Task: estimate the HLE17 result for a (101)-oriented slab of RbIF (thickness t ≈ 8 Å (ordered-cell indices)).
Answer: EA 3.70 eV

Task: estimate the GGA-PBEsol result for a (11-20)-oriented slab of GaAl3P3As (roughly 10 angstroms thick, using the ordered phase's crystallographic axes, outermost arsenic atoms replaced by antimony).
Answer: EA 3.99 eV

Task: estimate the r2SCAN+rVV10+SOC result for a (001) slab of Rb2PdH2 (I4/mmm) (12.7 Å thick film).
Answer: EA 0.46 eV

Q: What does rSCAN give for an isolated sheet of YFBr2 (P6_3/mmc) (3-layer slab)?
A: The EA is 3.48 eV.

Task: estimate the GGA-PBEsol result for Co_Ga (6-fold site) in a sheet of Ga2S3 (sublattice concentration 1/16) (remark: doubtful).
Answer: EA 4.94 eV

Task: estimate the MS0 result for a (110) slab of WAlO4 (C2/m) (14.5 Å thick film).
Answer: EA 4.52 eV

Task: estimate the GGA-PBEsol result for the (010) surface of LaCoN3 (C2/m) (8.0 Å film).
Answer: EA 2.53 eV

Task: estimate the HISS result for the (010) surface of Ba3MoO6 (C2/m) (12.1 Å film) (remark: doubtful: the cells may differ in a second way, such as a distortion that only some of them made, so their differences needn't come from the stated change).
Answer: EA 1.60 eV